Au2ScYGe2 [P3m1], -0.8% biaxial strain parallel to (0001) by PET-OMat-S (machine-learned potential) => lowest ω_opt(Γ) (< 0 if imaginary) 64.78 1/cm